Calculated properties

- NiCa2B2N2 (space group #115): PBE total magnetic moment per atom 0.00 μB per atom
- KAu2 (space group P6/mmm): r2SCAN total magnetic moment per atom 0.00 μB per atom
- GaPtO2 (space group #166): r2SCAN total magnetic moment per atom 0.00 μB per atom
- ZrHCl2 (space group Cmcm): r²SCAN+rVV10 total magnetic moment per atom 0.00 μB per atom
- Li21Nb3Rh2Te4 (space group P4/nmm): r2SCAN total magnetic moment per atom 0.00 μB per atom
- BaCdBO3 (space group R-3m): HSE06+D3 total magnetic moment per atom 0.00 μB per atom
- ordered Sr3Mg0.5Cd0.5 (space group #123): r2SCAN total magnetic moment per atom 0.00 μB per atom
- Al2Be3Na2F14 (space group #2): r²SCAN+rVV10 total magnetic moment per atom 0.00 μB per atom